Q: What does r2SCAN give for a crystalline ReTa gate electrode on amorphous ZrO₂, interfacial oxygen 7 nm⁻² (remark: a learned potential made the glass; this method failed its lab check)?
A: The metal gate effective work function is 3.996 eV.

Task: estimate the r2SCAN+rVV10 result for Sn(100)/B-terminated aluminium diboride-structured AlB₂(0001).
Answer: ideal work of separation 1.33 J/m^2, adhesion energy Wad (capped at twice the metal's surface energy) 1.19 J/m^2, equilibrium contact angle 0 ° and interfacial separation 2.40 angstrom